First-principles data

Q: What does r2SCAN give for Mg5NiIn [P4/mmm] (+1.5% biaxial strain in the (001) plane)?
A: The (001) out-of-plane strain is -1.516 %.

Q: What does r2SCAN give for NiFeRh2Zr8 [P4212, no. 90] ((001)-plane biaxial strain: -1.5%)?
A: The (001) out-of-plane strain is 1.488 %.

Q: What does r2SCAN give for NiCu4Pt2Rh [I4/mmm, no. 139] ((001)-plane biaxial strain: -1.5%)?
A: The (001) out-of-plane strain is 2.349 %.

Task: estimate the r2SCAN result for PtBaSi3 [I4mm, no. 107] ((001)-plane biaxial strain: -3%).
Answer: (001) out-of-plane strain 2.270 %

Task: estimate the r2SCAN result for La4PSe3 [I4/mmm, no. 139] ((001)-plane biaxial strain: +1.5%).
Answer: (001) out-of-plane strain -0.369 %

Task: estimate the r2SCAN result for WAg4O5 [I4/m, no. 87] ((001)-plane biaxial strain: -2%).
Answer: (001) out-of-plane strain 0.975 %

Q: What does PBEsol give for beta-BeO ((001)-plane biaxial strain: -1%)?
A: The (001) out-of-plane strain is 0.530 %.

Task: estimate the HSE06 result for MgBa2S2Br2 [I4/mmm, no. 139] ((001)-plane biaxial strain: +1.2%).
Answer: (001) out-of-plane strain -0.769 %

Q: What does r2SCAN give for Ti3RuCoCu [I4/mmm] (-0.75% biaxial strain in the (001) plane)?
A: The (001) out-of-plane strain is 0.880 %.

Q: What does PBEsol give for CuNi4Nd [Cmmm, no. 65] ((001)-plane biaxial strain: -1.5%)?
A: The (001) out-of-plane strain is 1.114 %.

Q: What does PBEsol give for InCoMn2N [P4/mmm, no. 123] ((001)-plane biaxial strain: -1%)?
A: The (001) out-of-plane strain is 0.865 %.

Task: estimate the PBEsol result for NiMnCoFe3 [P4mm, no. 99] ((001)-plane biaxial strain: -0.8%).
Answer: (001) out-of-plane strain 1.371 %

Q: What does PBEsol give for Al3CoMn2 [P4/mmm, no. 123] ((001)-plane biaxial strain: +1.5%)?
A: The (001) out-of-plane strain is -2.228 %.

Task: estimate the r2SCAN result for Cu2Ni5V [I4/mmm, no. 139] ((001)-plane biaxial strain: -1.2%).
Answer: (001) out-of-plane strain 1.655 %

Task: estimate the PBEsol result for Ni9Co2As [P4/mmm, no. 123] ((001)-plane biaxial strain: -2.4%).
Answer: (001) out-of-plane strain 2.749 %

Q: What does r2SCAN give for ordered Ga0.6Al0.4As [I-4m2, no. 119] ((001)-plane biaxial strain: -2%)?
A: The (001) out-of-plane strain is 1.794 %.